At the LDA level, the Ag-Pd-Ni compound Ag₃PdNi (P2/m, No. 10) shows a density of states within about 0.4 eV of the Fermi energy of 0.760 states/eV per atom and a highest spin magnetic moment among all atomic sites of 0.001 Bohr magnetons.